Calculated properties

## Mg2Zr in I4/mmm
DFT-r2SCAN results
volume: 22.2 Å³ per atom